Simulation summary

MS-B86bl run on Mn₃FeCoGe₃ (manganese iron cobalt germanide) in No. 182 (remark: doubtful: it includes the strain energy of another functional's geometry) finished: formation energy = -0.18 eV per atom
vdW-DF2 run on TiNbCo₆ intermetallic in No. 225 finished: formation energy = -0.23 eV per atom
vdW-DF-cx run on ordered ZnS₀.₂₅Te₀.₇₅ in No. 156 finished: formation energy = -0.41 eV per atom
r2SCAN run on CaCoSb₂ (calcium cobalt antimonide) in No. 129 (remark: doubtful) finished: formation energy = -0.50 eV per atom
r2SCAN run on Cr₅Re₂ intermetallic in No. 139 (remark: doubtful: the reference from which the result counts may be unsound) finished: formation energy = 0.22 eV per atom
HSE06 run on NbIr₂Co intermetallic in No. 123 finished: formation energy = -0.41 eV per atom
r2SCAN+rVV10 run on NbW₂S₅Te in No. 8 (remark: doubtful: it includes the strain energy of another functional's geometry) finished: formation energy = -0.89 eV per atom
MACE-MPA-0 (machine-learned potential) run on Y₄SnPTe₂ in No. 74, C2/m configuration, 62% heteroatomic pairs finished: formation energy = -1.25 eV per atom
PBEsol run on ordered ScTe₀.₅Se₀.₅ in No. 8 finished: formation energy = -1.37 eV per atom
HSE06 run on Hg4SiGe3 in Pmm2 (remark: doubtful: it includes the strain energy of another functional's geometry) finished: formation energy = 0.23 eV per atom
PBEsol run on Co₃Ru₄Cu₅ intermetallic in No. 156 finished: formation energy = 0.17 eV per atom
PBEsol run on HfPd₈ intermetallic in No. 139 finished: formation energy = -0.45 eV per atom
r2SCAN run on BaCeAuTe₃ (barium cerium gold telluride) in No. 63 (remark: doubtful: it includes the strain energy of another functional's geometry) finished: formation energy = -1.46 eV per atom
LAK run on Al4NP2Sb in Amm2 (remark: doubtful: it includes the strain energy of another functional's geometry) finished: formation energy = -0.40 eV per atom
PBEsol run on ordered Ba₀.₅Sr₁.₅Pb₂Bi₂S in No. 38 finished: formation energy = -0.58 eV per atom
r2SCAN run on Ta₂VPd₉ intermetallic in No. 123 finished: formation energy = -0.37 eV per atom
r2SCAN run on K2NiF4-type Ca2GeO4 in I4/mmm finished: formation energy = -2.74 eV per atom
HSE06 run on Mg2HgCdTe4 in P3m1 finished: formation energy = -0.73 eV per atom
r2SCAN run on Ti4Co2AgIn4 in P2/m finished: formation energy = -0.26 eV per atom
r2SCAN run on Ti₂FePtNi₄Pd₄ in No. 1 (remark: doubtful: it includes the strain energy of another functional's geometry) finished: formation energy = -0.41 eV per atom
PET-OMat-S (machine-learned potential) run on NbRu₂Cu intermetallic in No. 123 finished: formation energy = -0.06 eV per atom
BEEF-vdW run on Y2ZnN in Cmcm (remark: doubtful: it includes the strain energy of another functional's geometry) finished: formation energy = -0.98 eV per atom
r2SCAN+SOC run on Ti₄ZrSiN₂ in No. 187 finished: formation energy = -1.17 eV per atom
SCAN+rVV10 run on Zr₂Mo₂C₃N in No. 166 finished: formation energy = -0.54 eV per atom
LDA run on TiReS₄ (titanium rhenium sulfide) in No. 164 (remark: doubtful: it includes the strain energy of another functional's geometry) finished: formation energy = -0.89 eV per atom
PET-OMat-S (machine-learned potential) run on MnIr₃Al₂ intermetallic in No. 164 finished: formation energy = -0.72 eV per atom
HSE06 run on Ti₃Cr₃C₄ (titanium chromium carbide) in No. 156 (remark: doubtful) finished: formation energy = -0.20 eV per atom
r2SCAN run on RuPt₄NiAl₄ intermetallic in No. 38 finished: formation energy = -0.64 eV per atom
LDA run on Hf₂Nb₂C₃ (hafnium niobium carbide) in No. 12 (remark: doubtful: it includes the strain energy of another functional's geometry) finished: formation energy = -0.82 eV per atom
LDA run on LiC₂O₂ in No. 12 finished: formation energy = -1.21 eV per atom
LDA run on BaNb₃O₈ (barium niobium oxide) in No. 12 (remark: doubtful: it includes the strain energy of another functional's geometry) finished: formation energy = -2.98 eV per atom
BEEF-vdW run on Ni₅Sn intermetallic in No. 12, ferromagnetic (remark: doubtful: it includes the strain energy of another functional's geometry) finished: formation energy = -0.07 eV per atom